* cubic boron phosphide [No. 216], under uniaxial tension along [100], all other stress components relaxed: DFT-r2SCAN bond distance r_B–P (bond with the largest elongation, ε_tensile = 27.5%) 2.152 Å